Calculations on GaZr$_{3}$N$_{2}$ (P6$_{3}$/mmc) with DFT (r2SCAN) yield a mean ε2 over 800–2500 nm (interband only, no Drude term) of 41.
Calculations on Ti$_{3}$GaAl$_{2}$ (Cmmm) with DFT (r2SCAN) yield a mean ε2 over 800–2500 nm (interband only, no Drude term) of 25.
With DFT (r2SCAN), we obtain for Hf$_{3}$Ni$_{2}$CuZn$_{3}$ (P$\bar{6}$2m) a mean ε2 over 800–2500 nm (interband only, no Drude term) of 29.
Calculations on TbRhSb (Pnma) with DFT (r2SCAN) yield a mean ε2 over 800–2500 nm (interband only, no Drude term) of 16.
Calculations on CoBiSb (Pmn2$_{1}$) with DFT (r2SCAN) yield a mean ε2 over 800–2500 nm (interband only, no Drude term) of 20.
With DFT (r2SCAN), we obtain for Ba$_{2}$NiSi$_{3}$ (P$\bar{6}$2m) a mean ε2 over 800–2500 nm (interband only, no Drude term) of 15.
Calculations on CaZn$_{2}$Al$_{2}$ (P4/nmm) with DFT (r2SCAN) yield a mean ε2 over 800–2500 nm (interband only, no Drude term) of 18.
Calculations on Tb2RuGe2 (C2/m) with DFT (r2SCAN) yield a mean ε2 over 800–2500 nm (interband only, no Drude term) of 27.
Calculations on LaAgInGa$_{2}$ (I$\bar{4}$m2) with DFT (r2SCAN) yield a mean ε2 over 800–2500 nm (interband only, no Drude term) of 31.
Calculations on PtZn$_{2}$Ga (C2/m) with DFT (r2SCAN) yield a mean ε2 over 800–2500 nm (interband only, no Drude term) of 22.
With DFT (r2SCAN), we obtain for Y4RhPt3 (Pmm2) a mean ε2 over 800–2500 nm (interband only, no Drude term) of 22.
Calculations on Y$_{3}$Ag$_{4}$Sn$_{4}$ (Immm) with DFT (r2SCAN) yield a mean ε2 over 800–2500 nm (interband only, no Drude term) of 20.
Calculations on PdAu$_{5}$Zn$_{2}$ (Pbam) with DFT (r2SCAN) yield a mean ε2 over 800–2500 nm (interband only, no Drude term) of 49.
With DFT (r2SCAN), we obtain for Au2Zn (P63/mmc) a mean ε2 over 800–2500 nm (interband only, no Drude term) of 15.
With DFT (r2SCAN), we obtain for Ba$_{2}$Pt$_{6}$SiB (R$\bar{3}$m) a mean ε2 over 800–2500 nm (interband only, no Drude term) of 33.
With DFT (r2SCAN), we obtain for YNi$_{4}$Ga$_{8}$ (I4/mmm) a mean ε2 over 800–2500 nm (interband only, no Drude term) of 36.
With DFT (r2SCAN), we obtain for TbIrSi (Pnma) a mean ε2 over 800–2500 nm (interband only, no Drude term) of 23.
Calculations on Ba2Sr2Pd (P4/mmm) with DFT (r2SCAN) yield a mean ε2 over 800–2500 nm (interband only, no Drude term) of 25.
With DFT (r2SCAN), we obtain for TiNiIr (P63/mmc) a mean ε2 over 800–2500 nm (interband only, no Drude term) of 26.
Calculations on SrZrTiIr$_{2}$ (I$\bar{4}$m2) with DFT (r2SCAN) yield a mean ε2 over 800–2500 nm (interband only, no Drude term) of 21.
With DFT (r2SCAN), we obtain for V$_{5}$Ru$_{4}$Ir (P4/mmm) a mean ε2 over 800–2500 nm (interband only, no Drude term) of 55.
Calculations on Y$_{10}$RuAl$_{3}$ (P6$_{3}$/mmc) with DFT (r2SCAN) yield a mean ε2 over 800–2500 nm (interband only, no Drude term) of 36.
With DFT (r2SCAN), we obtain for MgIn$_{8}$ (I4/mmm) a mean ε2 over 800–2500 nm (interband only, no Drude term) of 84.
Calculations on Pd$_{6}$Cu$_{5}$Te (Immm) with DFT (r2SCAN) yield a mean ε2 over 800–2500 nm (interband only, no Drude term) of 46.